{"compound": "LiCa2AlO4", "space_group": "I-42m", "method": "DFT-r2SCAN", "density [g/cm³]": 2.646, "mean distance to the nearest neighbour [Å]": 1.951, "lattice constant a [Å]": 5.116, "lattice constant c [Å]": 8.541, "mean distance from the Ca site to its 4 nearest neighbours [Å]": 2.216}
{"compound": "Au2CuSbS4", "space_group": "I-42m", "method": "DFT-r2SCAN", "density [g/cm³]": 6.654, "mean distance to the nearest neighbour [Å]": 2.363, "lattice constant a [Å]": 5.495, "lattice constant c [Å]": 11.69, "mean distance from the Au site to its 4 nearest neighbours [Å]": 2.488}
{"compound": "MnHfH₆", "space_group": "R3̄m, No. 166", "method": "DFT-r2SCAN", "density [g/cm³]": 7.586, "mean distance to the nearest neighbour [Å]": 1.659, "lattice constant a [Å]": 4.021, "lattice constant c [Å]": 11.23, "mean distance from the H site to its 2 nearest neighbours [Å]": 1.708}
{"compound": "BaSr₄N₂O₂", "space_group": "C2/m, No. 12", "method": "DFT-r2SCAN", "density [g/cm³]": 4.650, "mean distance to the nearest neighbour [Å]": 2.517, "lattice constant a [Å]": 13.04, "lattice constant b [Å]": 4.611, "β of the conventional cell [°]": 128.1, "mean distance from the O site to its 7 nearest neighbours [Å]": 2.834}
{"compound": "BaAg₂SiSe₃S", "space_group": "Cm, No. 8", "method": "DFT-HSE06", "density [g/cm³]": 5.248, "mean distance to the nearest neighbour [Å]": 2.457, "lattice constant a [Å]": 8.373, "lattice constant b [Å]": 9.963, "lattice constant c [Å]": 6.424, "β of the conventional cell [°]": 129.9}
{"compound": "CaPdZnGa", "space_group": "R3m, No. 160", "method": "DFT-r2SCAN", "density [g/cm³]": 5.641, "mean distance to the nearest neighbour [Å]": 2.648, "lattice constant a [Å]": 4.359, "lattice constant c [Å]": 15.11, "mean distance from the Zn site to its 10 nearest neighbours [Å]": 2.873}
{"compound": "ScNiGa", "space_group": "P63/mmc", "method": "DFT-r2SCAN", "density [g/cm³]": 6.181, "mean distance to the nearest neighbour [Å]": 2.572, "lattice constant a [Å]": 4.202, "lattice constant c [Å]": 6.093, "mean distance from the Ga site to its 10 nearest neighbours [Å]": 2.751}
{"compound": "LiCu₂SbS₄", "space_group": "I4̄2m, No. 121", "method": "DFT-r2SCAN", "density [g/cm³]": 3.967, "mean distance to the nearest neighbour [Å]": 2.326, "lattice constant a [Å]": 5.490, "lattice constant c [Å]": 10.67, "mean distance from Cu to its 4 nearest neighbours [Å]": 2.295, "mean distance from Li to its 4 nearest neighbours [Å]": 2.436}
{"compound": "Ti₆In₂O", "space_group": "Fm3̄m, No. 225", "method": "DFT-r2SCAN", "density [g/cm³]": 6.101, "mean distance to the nearest neighbour [Å]": 2.343, "lattice constant a [Å]": 8.340, "mean distance from the In site to its 12 nearest neighbours [Å]": 2.950}
{"compound": "Cd₆TiO₈", "space_group": "Fm3̄m, No. 225", "method": "DFT-r2SCAN", "density [g/cm³]": 7.018, "mean distance to the nearest neighbour [Å]": 2.171, "lattice constant a [Å]": 9.302, "mean distance from the Cd site to its 6 nearest neighbours [Å]": 2.341}
{"compound": "CaRhP", "space_group": "P63/mmc", "method": "DFT-r2SCAN", "density [g/cm³]": 4.934, "mean distance to the nearest neighbour [Å]": 2.568, "lattice constant a [Å]": 3.949, "lattice constant c [Å]": 8.671, "mean distance from the Rh site to its 3 nearest neighbours [Å]": 2.280}
{"compound": "K₄Li₄TeSe₃", "space_group": "Pm, No. 6", "method": "DFT-r2SCAN", "density [g/cm³]": 2.987, "mean distance to the nearest neighbour [Å]": 2.869, "lattice constant a [Å]": 7.990, "lattice constant b [Å]": 4.626, "lattice constant c [Å]": 8.254, "β of the conventional cell [°]": 90.98}
{"compound": "Y₃ScC₂S₂", "space_group": "P3m1, No. 156", "method": "DFT-r2SCAN", "density [g/cm³]": 4.550, "mean distance to the nearest neighbour [Å]": 2.550, "lattice constant a [Å]": 3.648, "lattice constant c [Å]": 12.66, "mean distance from the S site to its 6 nearest neighbours [Å]": 2.806}
{"compound": "LaMnAsO6", "space_group": "P312", "method": "DFT-HSE06", "density [g/cm³]": 5.546, "mean distance to the nearest neighbour [Å]": 1.900, "lattice constant a [Å]": 4.922, "lattice constant c [Å]": 5.205, "mean distance from the As site to its 6 nearest neighbours [Å]": 1.825}
{"compound": "YCoSi₂", "space_group": "Cmcm, No. 63", "method": "DFT-PBEsol", "density [g/cm³]": 5.404, "mean distance to the nearest neighbour [Å]": 2.440, "lattice constant a [Å]": 3.879, "lattice constant b [Å]": 16.63, "lattice constant c [Å]": 3.886, "mean distance from the Y site to its 15 nearest neighbours [Å]": 3.069}
{"compound": "Li2CuP", "space_group": "F-43m", "method": "DFT-r2SCAN", "density [g/cm³]": 3.831, "mean distance to the nearest neighbour [Å]": 2.480, "lattice constant a [Å]": 5.728, "mean distance from the P site to its 8 nearest neighbours [Å]": 2.480}
{"compound": "MnAgAu₂S₄", "space_group": "I4̄2m, No. 121", "method": "DFT-PBEsol", "density [g/cm³]": 6.996, "mean distance to the nearest neighbour [Å]": 2.254, "lattice constant a [Å]": 5.585, "lattice constant c [Å]": 10.43, "mean distance from Ag to its 4 nearest neighbours [Å]": 2.495, "mean distance from Au to its 4 nearest neighbours [Å]": 2.431}
{"compound": "Rb₂K₂Au₄SeS₃", "space_group": "Imm2, No. 44", "method": "DFT-r2SCAN", "density [g/cm³]": 5.655, "mean distance to the nearest neighbour [Å]": 2.665, "lattice constant a [Å]": 6.549, "lattice constant b [Å]": 13.39, "lattice constant c [Å]": 8.117, "mean distance from Se to its 2 nearest neighbours [Å]": 2.437}
{"compound": "LaY₂NC₂", "space_group": "P3̄m1, No. 164", "method": "DFT-PBEsol", "density [g/cm³]": 5.940, "mean distance to the nearest neighbour [Å]": 2.522, "lattice constant a [Å]": 3.568, "lattice constant c [Å]": 8.994, "mean distance from the Y site to its 6 nearest neighbours [Å]": 2.507}
{"compound": "SnLa₂TiO₆", "space_group": "P2₁/c, No. 14", "method": "DFT-HSE06", "density [g/cm³]": 6.276, "mean distance to the nearest neighbour [Å]": 2.093, "lattice constant a [Å]": 5.663, "lattice constant b [Å]": 6.064, "lattice constant c [Å]": 10.05, "β of the conventional cell [°]": 124.0}
{"compound": "NiGa₂Se₄", "space_group": "P4̄2m, No. 111", "method": "DFT-PBEsol", "density [g/cm³]": 5.455, "mean distance to the nearest neighbour [Å]": 2.354, "lattice constant a [Å]": 5.331, "lattice constant c [Å]": 5.505, "mean distance from the Ni site to its 4 nearest neighbours [Å]": 2.326}
{"compound": "ZnCdSSe", "space_group": "Cm", "method": "DFT-HSE06", "density [g/cm³]": 4.939, "mean distance to the nearest neighbour [Å]": 2.437, "lattice constant a [Å]": 15.18, "lattice constant b [Å]": 4.071, "lattice constant c [Å]": 7.112, "β of the conventional cell [°]": 117.9}
{"compound": "Ba2LuSbO6", "space_group": "Fm-3m", "method": "DFT-r2SCAN", "density [g/cm³]": 7.574, "mean distance to the nearest neighbour [Å]": 2.206, "lattice constant a [Å]": 8.365, "mean distance from the Lu site to its 6 nearest neighbours [Å]": 2.189}
{"compound": "Ga₃BNP₃", "space_group": "Cm, No. 8", "method": "DFT-r2SCAN", "density [g/cm³]": 4.292, "mean distance to the nearest neighbour [Å]": 1.993, "lattice constant a [Å]": 11.68, "lattice constant b [Å]": 3.548, "lattice constant c [Å]": 6.185, "β of the conventional cell [°]": 99.24}
{"compound": "VInO3", "space_group": "R-3", "method": "DFT-r2SCAN", "density [g/cm³]": 6.214, "mean distance to the nearest neighbour [Å]": 2.023, "lattice constant a [Å]": 5.271, "lattice constant c [Å]": 14.24, "mean distance from the In site to its 6 nearest neighbours [Å]": 2.194}
{"compound": "ordered Ba₀.₈Ca₀.₂S", "space_group": "R3̄m, No. 166", "method": "DFT-HSE06", "density [g/cm³]": 4.040, "mean distance to the nearest neighbour [Å]": 3.118, "lattice constant a [Å]": 4.428, "lattice constant c [Å]": 54.44, "mean distance from the S site to its 6 nearest neighbours [Å]": 3.137}
{"compound": "Ca₈N₂Bi₂TeSe", "space_group": "Amm2, No. 38", "method": "DFT-HSE06", "density [g/cm³]": 4.448, "mean distance to the nearest neighbour [Å]": 2.642, "lattice constant a [Å]": 6.768, "lattice constant b [Å]": 6.752, "lattice constant c [Å]": 15.90, "mean distance from the Bi site to its 9 nearest neighbours [Å]": 3.334}
{"compound": "Cu₆SnWSe₇S", "space_group": "R3m, No. 160", "method": "DFT-r2SCAN", "density [g/cm³]": 5.991, "mean distance to the nearest neighbour [Å]": 2.382, "lattice constant a [Å]": 7.930, "lattice constant c [Å]": 19.37, "mean distance from Se to its 4 nearest neighbours [Å]": 2.430, "mean distance from S to its 4 nearest neighbours [Å]": 2.352}
{"compound": "K₂CsI₂Br", "space_group": "Immm, No. 71", "method": "DFT-r2SCAN", "density [g/cm³]": 3.271, "mean distance to the nearest neighbour [Å]": 3.502, "lattice constant a [Å]": 5.039, "lattice constant b [Å]": 7.166, "lattice constant c [Å]": 15.32, "mean distance from the Cs site to its 6 nearest neighbours [Å]": 3.716}
{"compound": "V₄As₂CN", "space_group": "P3̄m1, No. 164", "method": "DFT-r2SCAN", "density [g/cm³]": 6.731, "mean distance to the nearest neighbour [Å]": 2.175, "lattice constant a [Å]": 3.098, "lattice constant c [Å]": 11.27, "mean distance from the As site to its 12 nearest neighbours [Å]": 2.821}
{"compound": "ScCoNi₂B₂", "space_group": "Cccm, No. 66", "method": "DFT-r2SCAN", "density [g/cm³]": 6.594, "mean distance to the nearest neighbour [Å]": 2.174, "lattice constant a [Å]": 4.834, "lattice constant b [Å]": 8.329, "lattice constant c [Å]": 6.077, "mean distance from Co to its 4 nearest neighbours [Å]": 2.054}
{"compound": "HfZr₃Ta₂N₆", "space_group": "C2, No. 5", "method": "DFT-r2SCAN", "density [g/cm³]": 10.85, "mean distance to the nearest neighbour [Å]": 2.222, "lattice constant a [Å]": 5.521, "lattice constant b [Å]": 9.564, "lattice constant c [Å]": 5.518, "β of the conventional cell [°]": 109.3}